transition-state theory on HSE06-D3(BJ)//r2SCAN+rVV10 with a ωB97M-V cluster correction predicts that the etch step (*Si)2(*SiH)Si(CH3) + HF(g) → (*Si)2SiF(CH3) + *SiH2 (HF breaking the Si-Si dimer bond) on Si(100)-(2×1), with one H on each dimer atom (1.18 nm² cell) (remark: r2SCAN+rVV10 missed its lab check on barriers) has a log10 reaction rate (s⁻¹ per free site, from gas, 1 Torr, 25 °C) of -22.2, a log10 reaction rate (s⁻¹ per free site, from gas, 1 Torr, 250 °C) of -11.4, a log10 reaction rate (s⁻¹ per free site, from gas, 1 Torr, 600 °C) of -5.5 and a log10 k (k in s⁻¹, reaction from the adsorbed state, 25 °C) of -15.1.
transition-state theory on HSE06-D3(BJ)//r2SCAN+rVV10 gives the reaction O-WF5* + SiH4 → O-WHF4* + SiH3F (ligand swap with a co-reactant; following O-H* + WF6 → O-WF5* + HF; the grafted W is bonded to one O of the surface) on alpha-cristobalite SiO2 (101) surface, single silanol coverage 4.9 /nm² (1.63 nm² cell) (remark: not checked against measurements) a base-10 logarithm of the per-site rate (s⁻¹, per free site) of barrier crossing from the gas at 1 Torr and 100 °C of -10.1, a base-10 logarithm of the per-site rate (s⁻¹, per free site) of barrier crossing from the gas at 1 Torr and 200 °C of -7.6, a base-10 logarithm of the per-site rate (s⁻¹, per free site) of barrier crossing from the gas at 1 Torr and 300 °C of -6.0, a base-10 logarithm of the per-site rate (s⁻¹, per free site) of barrier crossing from the gas at 1 Torr and 400 °C of -4.8, a log10 of the surface reaction rate constant in s⁻¹, starting from the adsorbed state, at 100 °C of -4.6 and a log10 of the surface reaction rate constant in s⁻¹, starting from the adsorbed state, at 200 °C of -1.4.